{"compound": "initially clean amorphous HfO2 with 0.8 O atoms per nm² each replaced by 2 F", "system": "reaction O(surface) + F2(g) → 2 F(surface) + 1/2 O2(g), lateral cell area of 1.20 nm²", "method": "r2SCAN+rVV10", "remark": "not checked against measurements; one patch of a glass that a learned potential made", "mean reaction energy (from zero up to this coverage) [eV]": -6.23}
{"compound": "inward diffusion of H at the Ru/Si-terminated CsCl-type RuSi(110) surface", "system": "H coverage 9.6 nm⁻² (7 per cell), least strongly bound atom, lowest-energy adsorption site → lowest-energy subsurface site (depth ≤ 2.15 Å), others stay on the surface", "method": "RPBE on rescaled rev-vdW-DF2 geometries", "remark": "not checked against measurements", "overall barrier (without zero-point energy) [eV]": 1.22}
{"compound": "gas-phase reaction In(NEt2)3 → In(NHEt)(NEt2)2 + C2H4", "method": "PBE0-D3(BJ)", "remark": "not checked against measurements", "reaction enthalpy at 298 K [kJ/mol]": 90.0, "reaction entropy at 298 K and 1 bar [J/(mol K)]": 169}
{"compound": "amorphous oxide with a metal composition of In:Ga:Zn = 3:1:2", "system": "Ga atom (bonded to 4 O; 2.84 Å from the defect) at an O vacancy holding one H (charge +1; as H on metal; the missing O was bonded to 3 In and 1 Ga; nearest metals In at 2.0 Å, In at 2.2 Å, In at 2.3 Å, Ga at 2.8 Å and Zn at 3.2 Å)", "method": "LAK on r2SCAN geometries", "remark": "such values missed their lab check; a learned potential made the glass", "quadrupole coupling C_Q of ⁷¹Ga [MHz]": 27.5}
{"compound": "wurtzite ZnO", "system": "Cr-on-Zn substitution, charge +2, spin 1, about C3v symmetry, nucleus: O with 1 Cr at 1.79 Å and 3 Zn at 2.11 Å, 1.79 Å from the atom with the most spin", "method": "HSE06", "principal ¹⁷O hyperfine value (smallest in size) [MHz]": -3.43, "principal ¹⁷O hyperfine value (middle in size) [MHz]": -3.43, "principal ¹⁷O hyperfine value (largest in size) [MHz]": 10.0, "core-polarization part of the isotropic ¹⁷O hyperfine coupling [MHz]": 0.93}
{"compound": "As + Cl⁺ dissociation channel of gas-phase AsCl⁺", "method": "ωB97M-V//ωB97X-D3(BJ)", "remark": "not checked against measurements", "dissociation energy at 0 K [eV]": 7.29}
{"compound": "gas-phase electron-impact dissociative ionization e + CrBr3 → CrBr2⁺ + Br + 2e", "method": "PBE0-D3(BJ)//ωB97X-D3(BJ)", "remark": "not checked against measurements", "thermochemical threshold energy at 0 K [eV]": 11.66}
{"compound": "a single Cu adatom at an A step (with a square microfacet), with Ta in every second site of its edge, of Cu(111)", "method": "r2SCAN+rVV10", "remark": "the added element's arrangement is assumed", "distance to the nearest Cu atom (at the step's foot) [Å]": 2.35, "Bader charge (at the step's foot) [e]": -0.13, "magnitude of its Hirshfeld spin moment (at the step's foot) [μB]": 0.00}
{"compound": "SiO2 on Si(110)", "system": "O atom (bonded to 2 Si at 1.63 to 1.64 Å with an angle of 125°; 2.5 Å from the defect's centre; 1.1 Å into the amorphous SiO2 from the interface) at interstitial H (charge +1; 1.4 Å into the Si from the interface) in a stack", "method": "r2SCAN ΔSCF on HSE06 geometries", "remark": "atoms' shifts narrowly missed their lab check; one small model of the interface", "core-level O 1s binding-energy shift (relative to the same atom without the defect) [eV]": 0.68}
{"compound": "amorphous In-Ga-Zn oxide (In:Ga:Zn = 4:2:3)", "system": "22 non-hydroxyl O atoms (those within 4 Å of the defect) at an O vacancy holding two H (charge +2; as one H on metal and a hydroxyl; the missing O was bonded to 2 In and 2 Ga; nearest metals Ga at 1.8 Å, Ga at 2.2 Å, In at 2.4 Å, In at 2.5 Å and Zn at 3.5 Å)", "method": "r2SCAN", "remark": "not checked against measurements; a learned potential made the glass; without the cell's charged background, about 0.2 eV higher per unit of positive charge", "mean initial-state O 1s binding-energy shift (relative to the same atoms without the defect) [eV]": 0.21}
{"compound": "AlN", "space_group": "F-43m", "system": "APB on (112), after in-plane rigid-body translation from the ideal structure, average of two inequivalent boundaries", "method": "HSE06 on r2SCAN geometries", "remark": "not checked against measurements; the two boundaries charge each other, so it depends on their spacing", "fault energy [mJ/m²]": 6505}
{"compound": "O vacancy with added F near the amorphous HfO2/amorphous In3GaZn2O8 interface", "system": "d_int = 0.8 Å (in a-HfO2, from interface #1)", "method": "HSE06", "remark": "one site in one model; shallow levels aren't counted", "stable charge across the gap of amorphous In3GaZn2O8 [e]": 1}
{"compound": "amorphous InGaZnO4", "system": "O atom (bonded to 2 In and 1 Ga; to 3 In and 1 Ga without the defect; 3.64 Å from the defect) at interstitial H (charge -1; as a hydroxyl; nearest metals Ga at 2.4 Å, Zn at 2.7 Å, In at 2.7 Å, Ga at 2.9 Å and Ga at 3.0 Å)", "method": "r2SCAN", "remark": "such values missed their lab check; a learned potential made the glass; metals trap two of the electrons, and in HSE06 such forms are almost never as stable as charge +1; includes a lasting rearrangement of the glass", "quadrupole coupling C_Q of ¹⁷O [MHz]": 4.91, "field-gradient asymmetry η": 0.39}
{"compound": "reactant complex of the gas-phase oxidative addition CoCp(CO) + CH3OH → CoH(CH3O)Cp(CO)", "system": "multiplicity = 3", "method": "ωB97X-D3(BJ)", "entropy at 298 K and 1 bar relative to the separated reactants [J/(mol K)]": -139.0, "total Hirshfeld charge on the first reactant's atoms [e]": -0.17, "net spin population on the first reactant's atoms": 1.95}
{"compound": "Al at the (20-21)[1-210] symmetric tilt grain boundary in hcp Ru", "system": "substituting for Ru, 1.39 solute atoms per nm²", "method": "r2SCAN + Landauer transport", "remark": "this method missed its lab check on pure metals' clean boundaries; may not be converged", "specific resistance added to the clean boundary's [fΩ m²]": 0.099, "specific resistance [fΩ m²]": 0.565, "mean electron reflection probability [%]": 45.9, "Landauer conductance per area [×10¹⁵ S/m²]": 0.8123}
{"compound": "α-cristobalite SiO2(101) with 4.9 single silanols per nm²", "system": "reaction O-Sn(NMe2)3* + H → O-Sn(NMe2)2* + HNMe2 (ligand's removal by a hydrogen atom; following O-H* + Sn(NMe2)4 → O-Sn(NMe2)3* + HNMe2; the grafted Sn is bonded to one O of the surface), 1.63 nm² cell", "method": "r2SCAN+rVV10", "H-N distance at the transition state (a bond that the reaction forms) [Å]": 1.66, "Sn-N distance at the transition state (a bond that the reaction breaks) [Å]": 2.07, "lower bound on the transition state's imaginary frequency [cm-1]": 739}
{"compound": "silicon (100) surface in the 2×1 reconstruction with one hydrogen atom at each end of every dimer", "system": "etch step (*Si)2(*SiH)SiH + NF2(g) → (*Si)2(*SiH)Si• + NHF2(g) (NF2• taking H), periodic slab with a lateral area of 1.18 nm²", "method": "transition-state theory on HSE06-D3(BJ)//r2SCAN+rVV10 with a ωB97M-V cluster correction", "remark": "r2SCAN+rVV10 missed its lab check on barriers; semilocal DFT tends to lower or remove radicals' barriers", "log10 of the rate of crossing the barrier in s⁻¹ (from the gas at 1 Torr, per free site, 25 °C)": -7.3, "log10 of the rate of crossing the barrier in s⁻¹ (from the gas at 1 Torr, per free site, 250 °C)": -3.0, "log10 of the rate of crossing the barrier in s⁻¹ (from the gas at 1 Torr, per free site, 600 °C)": -0.6, "log10 of the rate constant of crossing the barrier in s⁻¹ (from the adsorbed state, 25 °C)": 1.3}
{"compound": "an O vacancy in amorphous In-Ga oxide (In:Ga = 1:5)", "system": "180-atom sample no. 6", "method": "DD-PBE0 + transition-state theory with r2SCAN prefactors", "remark": "a learned potential made the glass; not checked against measurements; corrected for the glass's own relaxation", "activation energy of the defect's diffusivity (charge +2, 100 to 400 °C) [eV]": 1.96, "log10 of the diffusivity's Arrhenius prefactor in cm²/s (charge +2, 100 to 400 °C)": -0.8}
{"compound": "interstitial O2 in amorphous In-Ga-O (In:Ga = 1:1)", "system": "charge -2, as a peroxide ion, with O bonded to Ga at 2.02 Å, In at 2.27 Å, In at 2.36 Å, and O bonded to Ga at 2.07 Å, In at 2.27 Å", "method": "r2SCAN", "remark": "a learned potential made the glass", "O-O bond length [Å]": 1.476, "highest harmonic wavenumber of the defect's atoms, with the host held [cm-1]": 891, "mean Bader charge of that O [e]": -0.73}
{"compound": "gas-phase pre-insertion complex of NbCl5 and SiF2 leading to Nb(SiClF2)Cl4", "system": "singlet state", "method": "ωB97X-D3(BJ)", "entropy at 298 K and 1 bar relative to the separated reactants [J/(mol K)]": -154.0, "Nb-F distance (additional bond between the two reactants) [Å]": 2.21, "Nb-F Mayer bond order (additional bond between the two reactants)": 0.28, "total Hirshfeld charge on the first reactant's atoms [e]": 0.07}
{"compound": "a (111) superlattice of perovskite SrTiO3 and CaTiO3", "system": "1 and 3 cation planes in turn, stress-free", "method": "PBEsol", "remark": "not checked against measurements", "energy relative to 0.25 perovskite SrTiO3 + 0.75 perovskite CaTiO3 [meV per formula unit]": 45.0}
{"compound": "β-Si3N4(0001) (6.0 NH2/nm², 6.0 NH/nm²)", "system": "Si atom (bonded to 2 H, and to N of the surface) of intact adsorbed SiH2, 0.67 nm⁻² coverage", "method": "PBEsol ΔSCF on r2SCAN+rVV10 geometries", "remark": "its lab check passed, but had no case like this", "core-level Si 2p3/2 binding energy (from the vacuum level of the adsorbate-free surface, calibrated to one measured line) [eV]": 103.30, "core-level Si 2p3/2 binding-energy shift (relative to the substrate's own line) [eV]": -1.25}
{"compound": "amorphous In-Ga-Zn oxide (In:Ga:Zn = 1:1:2)", "system": "In atom (neighbours O at 2.16, 2.19, 2.21, 2.21, 2.25 and 2.31 Å; nearest metal Zn at 3.04 Å; 4.95 Å from the defect) at an O vacancy holding one H (charge 0; as H on metal; the missing O was bonded to 1 In and 3 Zn; nearest metals Zn at 1.7 Å, In at 1.9 Å, Zn at 2.1 Å, Zn at 2.6 Å and Zn at 3.5 Å)", "method": "LAK on r2SCAN geometries", "remark": "not checked against measurements; a learned potential made the glass; it may ionize in a larger cell; the isotropic part lacks core polarization; this form is never the stable one in HSE06", "isotropic ¹¹⁵In hyperfine coupling [MHz]": 133, "principal ¹¹⁵In hyperfine value (smallest in size) [MHz]": 130, "principal ¹¹⁵In hyperfine value (middle in size) [MHz]": 131, "principal ¹¹⁵In hyperfine value (largest in size) [MHz]": 139}
{"compound": "Pca2₁ Hf0.5Zr0.5O2 with 6.25% Mg on cation sites, compensated by vacancies on 3.12% of O sites", "system": "(111) film, +2% biaxial strain, Hf15Zr15Mg2O62 SQS cell, single domain, axis 1 = long axis, axis 3 ∥ P (fluorite reference)", "method": "r2SCAN+rVV10", "remark": "not checked against measurements", "elastic constant C11 [GPa]": 292, "elastic constant C22 [GPa]": 367, "elastic constant C33 [GPa]": 376, "elastic constant C23 [GPa]": 118, "elastic constant C13 [GPa]": 83, "elastic constant C12 [GPa]": 106}